1. TlLi₂AsI₆, slab model of the (112̄0) surface, film thickness ~11 Å, plane indexed on the ordered lattice, Br replacing the outermost I atoms: HSE12 (remark: doubtful: a label or description may not fit the structure that was computed) theoretical band gap 2.6 eV
2. CuNaBrI(112̄0) (P3m1, no. 156), 4.3 Å thick layer: PET-OMAD-S (machine-learned potential) surface energy 0.1 J/m²